Simulation summary

aluminum atom replacing molybdenum next to a missing sulfur atom in a free-standing 2H-MoS<sub>2</sub> monolayer by rev-vdW-DF2 (remark: not checked against measurements) -> formation energy when neutral (from fcc Al, bcc Mo and α-S) 4.71 eV
amorphous In-Ga-Zn oxide (In:Ga:Zn = 2:1:3), O atom (bonded to 2 In and 2 Zn; 3.20 Å from the defect) at an O vacancy with one H 3.6 Å away (charge -1; as H on metal; the missing O was bonded to 1 In, 2 Ga and 1 Zn; the metals nearest to the vacant site are Ga at 1.3 Å, In at 1.7 Å, Zn at 2.7 Å, Ga at 3.1 Å and Zn at 3.3 Å) by HSE06 on r²SCAN geometries (remark: such values missed their lab check; a learned potential made the glass; metals trap two of the electrons, and in HSE06 such forms are almost never as stable as charge +1) -> quadrupole coupling C_Q of ¹⁷O 3.13 MHz